Computed values

## benzaldehyde adsorbed on α-cristobalite SiO2(101) with 2.4 OSiMe3 and 2.4 OH per nm², coverage 0.61 per nm², reacted: C8H9O (with CH3 from the surface, on Si)
rev-vdW-DF2//r²SCAN+rVV10 results
remark: not checked against measurements; one of several forms of this termination; other products may be lower
reactive adsorption energy from the gas (negative if exothermic): -1.85 eV